Crystal; Case; Functional; Remark; Result
dissociation of adsorbed cyclo[C(CHCH2)CH(O)CHCHCHCH] into cyclo[C(CHCH)CH(O)CHCHCHCH]* and H* on Ru(10-15); -; harmonic transition-state theory on rev-vdW-DF2; this method missed its lab check on barriers; "log10(k_f/s⁻¹) at 200 °C 6.3; log10(k_f/s⁻¹) at 300 °C 7.4; log10(k_f/s⁻¹) at 400 °C 8.2; log10 of the reverse rate coefficient in s⁻¹ per surface site at 300 °C, for unit coverages of the reacting species 4.4"
Al(C2H5)Cl(ads) → AlCl(ads) + C2H5(ads) on Al3Ti(110) with Al termination; -; RPBE//rev-vdW-DF2; this method puts whole depositions too far uphill; reaction energy E_rxn, non-interacting separate adsorbates 0.36 eV
HCl adsorbed on O-precovered Mo(110) with 10.7 O atoms per nm²; lateral cell area: 1.12 nm²; optB88-vdW//rev-vdW-DF2; "the same calculation in rev-vdW-DF2 missed its lab check on clean surfaces; an adsorbed state may be short-lived; the layer has a lower arrangement that the search missed"; chemisorption or physisorption energy (negative if bound) -0.53 eV
gaseous Y(OH); name: hydroxoyttrium; ωB97M-V//ωB97X-D3(BJ); -; "proportion of Y 5s character in the vertically ionised molecular orbital 88 %; proportion of Y 4d character in the vertically ionised molecular orbital 6 %; fraction of the vertically ionized orbital outside the occupied free-atom shells 5 %; hole-orbital RMS radius (vertical ionisation) 2.2 Å"
adsorbed CH2C(CH)NH2 on β-phase Mo2N(001) with a mixed Mo–N termination; -; RPBE//rev-vdW-DF2; "the same calculation in rev-vdW-DF2 missed its lab check; the program warned about an electronic state"; formation energy relative to CH4(g), NH3(g) and H2(g) 3.18 eV
GaN(10-10), with one NH2 on each top Ga and one H on each top N; "band of the antisymmetric Ga-N stretch of NH bonded to three Ga (mixed with the skeletal bend at NH bonded to three Ga; skeletal bend at Ga bonded to four N; 11 modes per cell), 1.0 nm² cell"; r2SCAN+rVV10; -; "average interatomic distance in the bonds that stretch 1.949 Å; k_∥ (Cartesian, interatomic, along the bond) 8.7 eV/Å²"
amorphous-phase In2O3; O atom (bonded to 3 In at 2.04 to 2.06 Å), no defects, quench #2; r2SCAN with semicore states; "such values missed their lab check; a learned potential made the glass"; ¹⁷O quadrupole coupling C_Q (eQV_zz/h) 5.41 MHz
amorphous Al2O3 with 7.2 F per nm²; Al atom (bonded to 2 C, and to F of the surface) of intact adsorbed AlEt3, coverage 0.90 per nm²; r2SCAN ΔSCF on r2SCAN+rVV10 geometries; "its lab check passed, but had no case like this; one small patch, and a learned potential made the glass; the surface is metastable, as it has a lower form; partly dissociated, with a bond stretched by over 18%; its calibration, in a metal, may not carry over; a bond of the surface opens"; Al 2p3/2 core ionization energy (relative to the vacuum level of the surface with no adsorbate, calibrated using one experimental peak) 80.36 eV